DFT results

Formula; System; Method; Remark; Final-state contribution to the Zn 2p3/2 core-level shift relative to the substrate peak [eV]
hydroxylated wurtzite ZnO(0001) surface with 5.6 OH per nm² in bridge sites; "surface Zn atom (bonded to 3 O, and to N of the adsorbate; 1.3 Å below the adsorbate-free surface's top heavy atom) beside intact adsorbed trisilylamine, coverage 0.92 per nm²"; r²SCAN ΔSCF on r²SCAN+rVV10 geometries; "its lab check passed, but had no case like this; the slab has an unscreened polarization field; at best metastable, as a reacted form is lower; a bond of the surface opens"; -0.02